First-principles data

## La3Y5Bi4As2Te2 (space group Cm)
r2SCAN+D3(BJ) results
remark: doubtful: it includes the strain energy of another functional's geometry
formation energy referenced to the P2/m phases of La4Bi2AsTe and Y4Bi2AsTe: 23.68 meV per atom